Computed values

Zn3HgSnS3Te2 (Cm, #8) by r2SCAN => directional harmonic mean hole mass ⟨1/mh*⟩⁻¹ 0.387 mₑ
Pt4Ti4GeSi3 (I-42m, #121) by r2SCAN => directional harmonic mean hole mass ⟨1/mh*⟩⁻¹ 0.683 mₑ